Simulation summary

r2SCAN ΔSCF on r2SCAN+rVV10 geometries gives a surface Zn atom (bonded to 3 O, and to Cl of the adsorbate; 0.8 Å below the adsorbate-free surface's top heavy atom) beside intact adsorbed Si2Cl6 on non-crystalline InGaZnO4 carrying 6.9 OH per nm² of surface (adsorption density 0.86 nm⁻²) (remark: its lab check passed, but had no case like this; one small patch, and a learned potential made the glass; the surface is metastable, as it has a lower form; at best metastable, as a reacted form is lower; a bond of the surface opens) a Zn 2p3/2 chemical shift referenced to the substrate's own Zn 2p3/2 line of 0.92 eV, an initial-state term of ΔEB(Zn 2p3/2) relative to the substrate line of 0.72 eV and a relaxation contribution to the Zn 2p3/2 chemical shift with respect to the substrate peak of 0.20 eV.